Simulation summary

Calculations on the (010) surface of CuHgInTe3 [Cm] (6.7 Å film) with PBEsol yield a calculated band gap of 0.7 eV.
With rVV10, we obtain for a free-standing 2D crystal of PdCo$_2$Ta$_4$Se$_{12}$ [C2/m] (1-layer-thick film) a cleavage energy E$_{cl}$ of 0.4 J m⁻².
Calculations on ScAgZnAl(110) [F$\bar{4}$3m] (6.8 Å thick film) with LDA yield a density of states within about 0.2 eV of the Fermi energy of 0.653 states/eV per atom.
With r²SCAN, we obtain for a neutral niobium-on-palladium antisite defect (Nb$_\text{Pd}$) in Zr$_2$NbPd [P4/mmm] (32-atom host supercell, chemical potentials taken from the elemental phases) an E$_{form}$ of 2.1 eV.